DFT results

[r2SCAN] tetragonal TiRbF5 [P4/m, #83]: energy of formation = -3.57 eV per atom